Calculated properties

baddeleyite-type HfO₂, defect pair of a F atom occupying an O lattice site and a Sc atom occupying a Hf lattice site, charge +1, spin 1/2, on the O site with 3 Hf at a mean 2.08 Å, about C1 symmetry, nucleus: O with 3 Hf at 2.05 to 2.12 Å, 2.72 Å from the atom with the most spin by PBEsol on HSE06 geometries → isotropic ¹⁷O hyperfine coupling a -3.18 MHz, axial ¹⁷O hyperfine coupling b (A∥ = a + 2b) -11.1 MHz, quadrupole coupling eQVzz/h of ¹⁷O 0.92 MHz, net spin on the atom (in its Voronoi cell) 0.070 electrons
beta-Ga₂O₃ (C2/m, no. 12), defect pair of a Fe atom occupying a Ga lattice site and an In atom occupying a Ga lattice site, charge +1, spin 2, on the Ga site with 6 O at a mean 2.00 Å and the Ga site with 6 O at a mean 2.00 Å, about C1 symmetry, nucleus: O with 1 Fe at 1.82 Å, 1 Ga at 1.89 Å and 1 In at 2.17 Å, 1.82 Å from the atom with the most spin by PBEsol on HSE06 geometries (remark: the ground state is unsure) → isotropic ¹⁷O hyperfine coupling a -6.20 MHz, axial ¹⁷O hyperfine coupling b (A∥ = a + 2b) 3.65 MHz, quadrupole coupling eQVzz/h of ¹⁷O -4.42 MHz, net spin on the atom (in its Voronoi cell) 0.131 electrons
baddeleyite (ZrO₂), Os atom occupying a Zr lattice site, charge +2, spin 1, about C1 symmetry, nucleus: O with 1 Os at 1.88 Å and 2 Zr at 2.24 to 2.29 Å, 1.88 Å from the atom with the most spin by DD-PBE0 on HSE06 geometries → isotropic ¹⁷O hyperfine coupling a -7.50 MHz, axial ¹⁷O hyperfine coupling b (A∥ = a + 2b) -8.72 MHz, quadrupole coupling eQVzz/h of ¹⁷O -5.25 MHz, net spin on the atom (in its Voronoi cell) 0.147 electrons
alpha-Al₂O₃ (R3̄c, no. 167), defect pair of a Ga atom occupying an Al lattice site and a Zn atom occupying an Al lattice site, charge 0, spin 1/2, about C1 symmetry, nucleus: O with 2 Al at 1.81 to 1.89 Å, 1 Zn at 1.91 Å and 1 Ga at 2.01 Å, 4.1 Å from the atom with the most spin by DD-PBE0 on HSE06 geometries (remark: HSE06, which gave the structure, may spread the hole too far) → isotropic ¹⁷O hyperfine coupling a -6.88 MHz, axial ¹⁷O hyperfine coupling b (A∥ = a + 2b) -4.69 MHz, quadrupole coupling eQVzz/h of ¹⁷O 2.22 MHz, net spin on the atom (in its Voronoi cell) 0.026 electrons
ordered Hf₀.₅Zr₀.₅O₂ (Pc, no. 7), defect pair of a La atom occupying a Zr lattice site and a Ti atom occupying a Hf lattice site, polar orthorhombic phase, Hf and Zr in alternate (001) planes, charge 0, spin 1/2, about C1 symmetry, nucleus: O with 2 Zr at 2.05 to 2.18 Å and 1 Hf at 2.11 Å, 2.62 Å from the atom with the most spin by DFT-HSE06 (remark: a lower, rearranged state exists) → isotropic ¹⁷O hyperfine coupling a -6.86 MHz, axial ¹⁷O hyperfine coupling b (A∥ = a + 2b) -7.38 MHz, net spin on the atom (in its Voronoi cell) 0.042 electrons, net s spin on the atom (in its PAW sphere) 0.001 electrons, net p spin on the atom (in its PAW sphere) 0.037 electrons
zircon (ZrSiO₄), defect pair of a La atom occupying a Zr lattice site and a La atom occupying a Zr lattice site, charge +2, spin 2, about C2 symmetry, nucleus: O with 1 Si at 1.66 Å, 1 Zr at 2.15 Å and 1 La at 2.73 Å, 5.14 Å from the atom with the most spin, mean of 2 alike by DFT-HSE06 (remark: the defect's images may have set the spin's place) → isotropic ¹⁷O hyperfine coupling a -16.0 MHz, axial ¹⁷O hyperfine coupling b (A∥ = a + 2b) -20.2 MHz, quadrupole coupling eQVzz/h of ¹⁷O -8.24 MHz, field-gradient asymmetry η 0.84, net spin on the atom (in its Voronoi cell) 0.501 electrons, net s spin on the atom (in its PAW sphere) 0.011 electrons
MgO (Fm3̄m, no. 225), defect pair of a N atom occupying an O lattice site and an O-site vacancy, charge +2, spin 1/2, about C2 symmetry, nucleus: O with 6 Mg at 2.09 to 2.12 Å, 3.03 Å from the atom with the most spin, mean of 2 alike by r2SCAN on HSE06 geometries (remark: in a test radical the isotropic part was over 25% off the all-electron value) → isotropic ¹⁷O hyperfine coupling a -3.26 MHz, axial ¹⁷O hyperfine coupling b (A∥ = a + 2b) -3.15 MHz
rutile GeO2 (P42/mnm), Tc on Ge's site, charge +1, spin 1, about C2h symmetry, nucleus: O with 3 Ge at 1.88 to 1.91 Å, 3.45 Å from the atom with the most spin, mean of 4 alike by DD-PBE0 on HSE06 geometries (remark: the ground state is unsure) → isotropic ¹⁷O hyperfine coupling a -3.77 MHz, axial ¹⁷O hyperfine coupling b (A∥ = a + 2b) -0.62 MHz, quadrupole coupling eQVzz/h of ¹⁷O 8.10 MHz, net spin on the atom (in its Voronoi cell) 0.007 electrons
hafnon (HfSiO₄), vanadium atom occupying a Hf lattice site, charge 0, spin 1/2, about D2d symmetry, nucleus: O with 1 Si at 1.63 Å, 1 Hf at 2.11 Å and 1 V at 2.17 Å, 2.17 Å from the atom with the most spin, mean of 4 alike by DD-PBE0 on HSE06 geometries → isotropic ¹⁷O hyperfine coupling a 6.48 MHz, axial ¹⁷O hyperfine coupling b (A∥ = a + 2b) 3.81 MHz, quadrupole coupling eQVzz/h of ¹⁷O 4.05 MHz, net spin on the atom (in its Voronoi cell) -0.023 electrons
InGaZnO4 (P2/m), Re on Ga's site, Ga and Zn ordered in rows, charge +2, spin 1, about Cs symmetry, nucleus: O with 1 Re at 1.81 Å and 2 Zn at 2.08 Å, 1.81 Å from the atom with the most spin by DFT-HSE06 → isotropic ¹⁷O hyperfine coupling a -3.77 MHz, axial ¹⁷O hyperfine coupling b (A∥ = a + 2b) -10.6 MHz, quadrupole coupling eQVzz/h of ¹⁷O 5.77 MHz, field-gradient asymmetry η 0.33, net spin on the atom (in its Voronoi cell) 0.108 electrons, net s spin on the atom (in its PAW sphere) 0.001 electrons
α-quartz SiO2 (P3221), Cd on Si's site, charge -1, spin 1/2, about C1 symmetry, nucleus: O with 2 Si at 1.60 to 1.62 Å, 2.55 Å from the atom with the most spin by DFT-HSE06 → isotropic ¹⁷O hyperfine coupling a -3.97 MHz, axial ¹⁷O hyperfine coupling b (A∥ = a + 2b) -10.3 MHz, quadrupole coupling eQVzz/h of ¹⁷O -5.24 MHz, field-gradient asymmetry η 0.42, net spin on the atom (in its Voronoi cell) 0.053 electrons, net s spin on the atom (in its PAW sphere) 0.001 electrons
A-type La₂O₃, defect pair of an Al atom occupying a La lattice site and a Sr atom occupying a La lattice site, charge 0, spin 1/2, about C1 symmetry, nucleus: O with 1 Al at 1.79 Å and 3 La at 2.49 to 3.24 Å, 2.74 Å from the atom with the most spin by r2SCAN on HSE06 geometries (remark: a lower, rearranged state exists; in a test radical the isotropic part was over 25% off the all-electron value) → isotropic ¹⁷O hyperfine coupling a -25.5 MHz, axial ¹⁷O hyperfine coupling b (A∥ = a + 2b) -23.8 MHz
wurtzite ZnO (P6₃mc, no. 186), Tc atom occupying a Zn lattice site, charge +2, spin 1/2, about Cs symmetry, nucleus: O with 1 Tc at 1.84 Å and 3 Zn at 2.08 to 2.19 Å, 1.84 Å from the atom with the most spin by DD-PBE0 on HSE06 geometries (remark: the ground state is unsure) → isotropic ¹⁷O hyperfine coupling a -4.92 MHz, axial ¹⁷O hyperfine coupling b (A∥ = a + 2b) -15.4 MHz, quadrupole coupling eQVzz/h of ¹⁷O 3.19 MHz, net spin on the atom (in its Voronoi cell) 0.087 electrons
rutile (TiO₂), defect pair of a Ga atom occupying a Ti lattice site and H in an interstitial position, charge -1, spin 1/2, about C1 symmetry, nucleus: O with 3 Ti at 1.86 to 2.04 Å, 2.04 Å from the atom with the most spin by r2SCAN on HSE06 geometries (remark: in a test radical the isotropic part was over 25% off the all-electron value) → isotropic ¹⁷O hyperfine coupling a 3.64 MHz, axial ¹⁷O hyperfine coupling b (A∥ = a + 2b) -1.97 MHz
tetragonal TiSrO₃ (I4/mcm, no. 140), defect pair of a Na atom occupying a Sr lattice site and a Sc atom occupying a Ti lattice site, charge -1, spin 1/2, about C1 symmetry, nucleus: O with 1 Ti at 1.88 Å, 1 Sc at 2.06 Å, 1 Na at 2.70 Å and 2 Sr at 2.70 to 2.87 Å, 2.53 Å from the atom with the most spin by DFT-HSE06 (remark: this charge is never the stable one; some of the distortion may be the host's own) → isotropic ¹⁷O hyperfine coupling a -22.8 MHz, axial ¹⁷O hyperfine coupling b (A∥ = a + 2b) -23.3 MHz, quadrupole coupling eQVzz/h of ¹⁷O -2.73 MHz, field-gradient asymmetry η 0.08, net spin on the atom (in its Voronoi cell) 0.142 electrons, net s spin on the atom (in its PAW sphere) 0.004 electrons
cubic Y₂O₃ (Ia3̄, no. 206), Al atom occupying an Y lattice site, charge +1, spin 1/2, on the Y site with 6 O at a mean 2.28 Å, about C1 symmetry, nucleus: O with 1 Al at 1.88 Å and 3 Y at 2.40 to 2.54 Å, 2.96 Å from the atom with the most spin by r2SCAN on HSE06 geometries (remark: in a test radical the isotropic part was over 25% off the all-electron value) → isotropic ¹⁷O hyperfine coupling a -4.98 MHz, axial ¹⁷O hyperfine coupling b (A∥ = a + 2b) -7.52 MHz